Relaxed structures from a DFT study of these cases:
- atomic F on the ferromagnetic Co(0001) surface; 2.1 F atoms/nm²
- subsurface interstitial F under the ferromagnetic Co(0001) surface; 2.1 F atoms/nm²
- the transition state for diffusion of F into the ferromagnetic Co(0001) surface; 2.1 F atoms/nm²
- inward diffusion of F at the ferromagnetic Co(0001) surface; 2.1 F atoms/nm²
- outward diffusion of F at the ferromagnetic Co(0001) surface; 2.1 F atoms/nm²

They can include metastable forms, forms that only their symmetry keeps from distorting, and reference structures, such as a clean host or a free molecule. Many lattices were held, and may come from another functional. Learned potentials proposed many of the starting structures, and made any amorphous part.

A slab (54 Co and 1 F atoms, net moment 85.9 μB), relaxed in rev-vdW-DF2 with the first 18 atoms held:
55
Lattice="7.4199 0 0 -3.7099 6.4258 0 0 0 23.5" pbc="T T F"
Co 0 1.428 5.5
Co 2.473 1.428 5.5
Co 4.947 1.428 5.5
Co -1.237 3.57 5.5
Co 1.237 3.57 5.5
Co 3.71 3.57 5.5
Co -2.473 5.712 5.5
Co 0 5.712 5.5
Co 2.473 5.712 5.5
Co 1.237 0.714 7.497
Co 3.71 0.714 7.497
Co 6.183 0.714 7.497
Co 0 2.856 7.497
Co 2.473 2.856 7.497
Co 4.947 2.856 7.497
Co -1.237 4.998 7.497
Co 1.237 4.998 7.497
Co 3.71 4.998 7.497
Co 0 1.43 9.515
Co 2.473 1.428 9.516
Co 4.947 1.428 9.516
Co -1.235 3.571 9.518
Co 1.235 3.571 9.518
Co 3.71 3.57 9.516
Co -2.471 5.711 9.515
Co 0 5.71 9.518
Co 2.471 5.711 9.515
Co 1.234 0.713 11.489
Co 3.71 0.712 11.491
Co 6.186 0.713 11.489
Co 0 2.856 11.5
Co 2.471 2.857 11.491
Co 4.949 2.857 11.491
Co -1.237 4.998 11.5
Co 1.237 4.998 11.5
Co 3.71 5.001 11.489
Co 0 1.432 13.51
Co 2.47 1.426 13.5
Co 4.95 1.426 13.5
Co -1.231 3.573 13.539
Co 1.231 3.573 13.539
Co 3.71 3.574 13.5
Co -2.47 5.71 13.51
Co 0 5.706 13.539
Co 2.47 5.71 13.51
Co 1.238 0.715 15.441
Co 3.71 0.742 15.436
Co 6.182 0.715 15.441
Co 2.497 2.842 15.436
Co 4.922 2.842 15.436
Co 3.71 4.996 15.441
Co 0 2.823 15.519
Co -1.265 5.014 15.519
Co 1.265 5.014 15.519
F 0 4.284 16.975

A slab (54 Co and 1 F atoms, net moment 85.9 μB), relaxed in rev-vdW-DF2 with the first 18 atoms held:
55
Lattice="7.4199 0 0 -3.7099 6.4258 0 0 0 23.5" pbc="T T F"
Co 0 1.428 5.5
Co 2.473 1.428 5.5
Co 4.947 1.428 5.5
Co -1.237 3.57 5.5
Co 1.237 3.57 5.5
Co 3.71 3.57 5.5
Co -2.473 5.712 5.5
Co 0 5.712 5.5
Co 2.473 5.712 5.5
Co 1.237 0.714 7.497
Co 3.71 0.714 7.497
Co 6.183 0.714 7.497
Co 0 2.856 7.497
Co 2.473 2.856 7.497
Co 4.947 2.856 7.497
Co -1.237 4.998 7.497
Co 1.237 4.998 7.497
Co 3.71 4.998 7.497
Co 0 1.427 9.516
Co 2.473 1.427 9.516
Co 4.946 1.428 9.514
Co -1.237 3.571 9.516
Co 1.237 3.57 9.517
Co 3.71 3.571 9.516
Co -2.473 5.712 9.523
Co -0.001 5.712 9.516
Co 2.474 5.712 9.516
Co 1.236 0.713 11.497
Co 3.708 0.713 11.49
Co 6.184 0.713 11.49
Co -0.002 2.855 11.492
Co 2.475 2.855 11.492
Co 4.946 2.857 11.49
Co -1.238 4.999 11.497
Co 1.236 5 11.492
Co 3.711 4.999 11.497
Co 0.005 1.424 13.519
Co 2.467 1.424 13.519
Co 4.946 1.428 13.498
Co -1.238 3.577 13.519
Co 1.236 3.57 13.503
Co 3.71 3.577 13.519
Co -2.474 5.712 13.541
Co -0.007 5.709 13.519
Co 2.479 5.709 13.519
Co 3.732 0.728 15.439
Co 6.159 0.728 15.439
Co 4.946 2.829 15.439
Co 0.004 2.859 15.442
Co 2.468 2.859 15.442
Co 1.236 4.993 15.442
Co 1.236 0.763 15.514
Co -1.195 4.974 15.514
Co 3.667 4.974 15.514
F -2.475 5.713 16.945

A slab (54 Co and 1 F atoms, net moment 86.4 μB), relaxed in rev-vdW-DF2 with the first 18 atoms held:
55
Lattice="7.4199 0 0 -3.7099 6.4258 0 0 0 23.5" pbc="T T F"
Co 0 1.428 5.5
Co 2.473 1.428 5.5
Co 4.947 1.428 5.5
Co -1.237 3.57 5.5
Co 1.237 3.57 5.5
Co 3.71 3.57 5.5
Co -2.473 5.712 5.5
Co 0 5.712 5.5
Co 2.473 5.712 5.5
Co 1.237 0.714 7.497
Co 3.71 0.714 7.497
Co 6.183 0.714 7.497
Co 0 2.856 7.497
Co 2.473 2.856 7.497
Co 4.947 2.856 7.497
Co -1.237 4.998 7.497
Co 1.237 4.998 7.497
Co 3.71 4.998 7.497
Co 0 1.438 9.512
Co 2.494 1.44 9.493
Co 4.926 1.44 9.493
Co 3.71 3.546 9.493
Co -1.234 3.572 9.54
Co 1.234 3.572 9.54
Co -2.465 5.707 9.512
Co 0 5.708 9.54
Co 2.465 5.707 9.512
Co 1.381 0.797 11.394
Co 6.039 0.797 11.394
Co 3.71 4.831 11.394
Co 0 2.866 11.547
Co -1.227 4.993 11.547
Co 1.228 4.993 11.547
Co 3.71 0.712 11.561
Co 2.472 2.857 11.561
Co 4.948 2.857 11.561
F 7.419 0 12.607
Co 2.479 1.431 13.616
Co 4.941 1.431 13.616
Co -1.24 3.568 13.598
Co 1.24 3.568 13.598
Co 3.71 3.563 13.616
Co 0 5.716 13.598
Co 0 1.607 13.789
Co -2.319 5.622 13.789
Co 2.318 5.622 13.79
Co 1.251 0.722 15.643
Co 3.71 0.719 15.571
Co 6.169 0.722 15.643
Co 2.478 2.853 15.571
Co 4.942 2.853 15.571
Co 3.71 4.981 15.643
Co 0 2.881 15.655
Co -1.214 4.985 15.655
Co 1.214 4.985 15.655

A slab (54 Co and 1 F atoms, net moment 86.5 μB), relaxed in rev-vdW-DF2 with the first 18 atoms held:
55
Lattice="7.4199 0 0 -3.7099 6.4258 0 0 0 23.5" pbc="T T F"
Co 0 1.428 5.5
Co 2.473 1.428 5.5
Co 4.947 1.428 5.5
Co -1.237 3.57 5.5
Co 1.237 3.57 5.5
Co 3.71 3.57 5.5
Co -2.473 5.712 5.5
Co 0 5.712 5.5
Co 2.473 5.712 5.5
Co 1.237 0.714 7.497
Co 3.71 0.714 7.497
Co 6.183 0.714 7.497
Co 0 2.856 7.497
Co 2.473 2.856 7.497
Co 4.947 2.856 7.497
Co -1.237 4.998 7.497
Co 1.237 4.998 7.497
Co 3.71 4.998 7.497
Co 0.02 1.443 9.509
Co 2.453 1.443 9.509
Co 4.946 1.428 9.491
Co -1.213 3.58 9.509
Co 1.237 3.57 9.543
Co 3.686 3.58 9.509
Co 0.003 5.687 9.509
Co 2.47 5.687 9.509
Co -2.474 5.712 9.55
Co 3.543 0.618 11.392
Co 6.349 0.618 11.392
Co 4.946 3.049 11.392
Co 1.236 0.727 11.586
Co 0.016 2.865 11.56
Co 2.457 2.865 11.56
Co -1.225 4.991 11.586
Co 1.237 4.98 11.56
Co 3.698 4.991 11.586
F 4.946 1.428 12.375
Co 1.237 3.57 13.598
Co -2.472 5.711 13.607
Co 0.006 1.418 13.66
Co 2.468 1.418 13.661
Co -1.241 3.579 13.66
Co 3.716 3.579 13.66
Co -0.01 5.711 13.66
Co 2.485 5.712 13.66
Co 4.948 1.427 14.243
Co 1.238 0.709 15.586
Co 0.008 2.859 15.589
Co 2.468 2.859 15.589
Co -1.24 5 15.586
Co 1.238 4.99 15.589
Co 3.715 5 15.586
Co 3.613 0.657 15.838
Co 6.282 0.657 15.838
Co 4.947 2.969 15.838

A slab (54 Co and 1 F atoms, net moment 86.4 μB), relaxed in rev-vdW-DF2 with the first 18 atoms held:
55
Lattice="7.4199 0 0 -3.7099 6.4258 0 0 0 23.5" pbc="T T F"
Co 0 1.428 5.5
Co 2.473 1.428 5.5
Co 4.947 1.428 5.5
Co -1.237 3.57 5.5
Co 1.237 3.57 5.5
Co 3.71 3.57 5.5
Co -2.473 5.712 5.5
Co 0 5.712 5.5
Co 2.473 5.712 5.5
Co 1.237 0.714 7.497
Co 3.71 0.714 7.497
Co 6.183 0.714 7.497
Co 0 2.856 7.497
Co 2.473 2.856 7.497
Co 4.947 2.856 7.497
Co -1.237 4.998 7.497
Co 1.237 4.998 7.497
Co 3.71 4.998 7.497
Co 4.946 1.368 9.449
Co -1.186 3.599 9.449
Co 3.658 3.599 9.449
Co 0.005 1.425 9.553
Co 2.468 1.425 9.553
Co 1.236 3.569 9.56
Co -2.474 5.718 9.553
Co -0.001 5.712 9.56
Co 2.474 5.712 9.56
Co 4.946 2.856 11.12
Co 1.236 0.714 11.582
Co 3.713 0.705 11.551
Co 6.179 0.705 11.551
Co 0.006 2.863 11.551
Co 2.467 2.863 11.551
Co -1.227 4.999 11.551
Co 1.236 4.998 11.573
Co 3.7 4.999 11.551
F 4.946 2.856 12.972
Co 1.236 3.546 13.6
Co -0.021 5.723 13.6
Co 2.493 5.723 13.6
Co 0.007 1.423 13.652
Co 2.465 1.423 13.652
Co -2.474 5.72 13.652
Co 4.946 1.199 13.862
Co -1.039 3.684 13.862
Co 3.512 3.683 13.862
Co 1.236 0.713 15.601
Co 1.236 4.997 15.562
Co 3.669 0.701 15.697
Co 6.223 0.701 15.698
Co 0.03 2.827 15.698
Co 2.442 2.827 15.697
Co -1.247 5.038 15.698
Co 3.719 5.038 15.698
Co 4.946 2.855 15.784

A slab (54 Co and 1 F atoms, net moment 86.3 μB), relaxed in rev-vdW-DF2 with the first 18 atoms held:
55
Lattice="7.4199 0 0 -3.7099 6.4258 0 0 0 23.5" pbc="T T F"
Co 0 1.428 5.5
Co 2.473 1.428 5.5
Co 4.947 1.428 5.5
Co -1.237 3.57 5.5
Co 1.237 3.57 5.5
Co 3.71 3.57 5.5
Co -2.473 5.712 5.5
Co 0 5.712 5.5
Co 2.473 5.712 5.5
Co 1.237 0.714 7.497
Co 3.71 0.714 7.497
Co 6.183 0.714 7.497
Co 0 2.856 7.497
Co 2.473 2.856 7.497
Co 4.947 2.856 7.497
Co -1.237 4.998 7.497
Co 1.237 4.998 7.497
Co 3.71 4.998 7.497
Co 3.71 3.51 9.449
Co -2.422 5.742 9.449
Co 2.422 5.742 9.449
Co 0 1.434 9.553
Co 2.472 1.429 9.56
Co 4.948 1.428 9.56
Co -1.231 3.567 9.553
Co 1.231 3.567 9.553
Co 0 5.711 9.56
Co 3.71 4.998 11.12
Co 1.246 0.716 11.551
Co 3.71 0.714 11.573
Co 6.174 0.716 11.551
Co 2.477 2.847 11.551
Co 4.943 2.847 11.551
Co 0 2.856 11.582
Co -1.23 5.006 11.551
Co 1.23 5.005 11.551
F 3.71 4.999 12.971
Co 2.454 1.44 13.601
Co 4.966 1.44 13.601
Co 0 5.69 13.601
Co 0 1.438 13.652
Co -1.229 3.566 13.652
Co 1.229 3.566 13.652
Co 3.71 3.344 13.863
Co -2.276 5.827 13.863
Co 2.276 5.826 13.863
Co 3.71 0.714 15.563
Co 0 2.857 15.601
Co 1.227 0.756 15.698
Co 6.193 0.756 15.698
Co 2.433 2.844 15.698
Co 4.987 2.844 15.698
Co -1.206 4.97 15.698
Co 1.206 4.97 15.697
Co 3.71 4.999 15.783

A slab (54 Co and 1 F atoms, net moment 86.3 μB), relaxed in rev-vdW-DF2 with the first 18 atoms held:
55
Lattice="7.4199 0 0 -3.7099 6.4258 0 0 0 23.5" pbc="T T F"
Co 0 1.428 5.5
Co 2.473 1.428 5.5
Co 4.947 1.428 5.5
Co -1.237 3.57 5.5
Co 1.237 3.57 5.5
Co 3.71 3.57 5.5
Co -2.473 5.712 5.5
Co 0 5.712 5.5
Co 2.473 5.712 5.5
Co 1.237 0.714 7.497
Co 3.71 0.714 7.497
Co 6.183 0.714 7.497
Co 0 2.856 7.497
Co 2.473 2.856 7.497
Co 4.947 2.856 7.497
Co -1.237 4.998 7.497
Co 1.237 4.998 7.497
Co 3.71 4.998 7.497
Co 0 1.429 9.506
Co 2.478 1.425 9.515
Co 4.942 1.425 9.515
Co -1.235 3.569 9.506
Co 1.235 3.569 9.506
Co 3.71 3.567 9.516
Co -2.47 5.713 9.516
Co 0 5.717 9.515
Co 2.471 5.713 9.516
Co 1.234 0.729 11.491
Co 3.71 0.714 11.509
Co 6.186 0.73 11.49
Co 0 2.856 11.498
Co 2.458 2.851 11.491
Co 4.961 2.851 11.491
Co -1.225 4.987 11.491
Co 1.224 4.987 11.49
Co 3.71 4.998 11.487
Co 3.71 3.43 13.427
Co -2.352 5.782 13.427
Co 2.351 5.783 13.425
Co 2.465 1.433 13.55
Co 4.955 1.433 13.55
Co 0 5.702 13.55
Co 0 1.438 13.552
Co -1.228 3.565 13.552
Co 1.228 3.565 13.552
F 3.708 5 14.578
Co 3.71 0.714 15.482
Co 0.001 2.856 15.499
Co 1.254 0.734 15.56
Co 6.167 0.735 15.56
Co 2.464 2.831 15.56
Co 4.957 2.831 15.561
Co -1.21 5.001 15.561
Co 1.21 5.001 15.56
Co 3.719 4.992 16.519
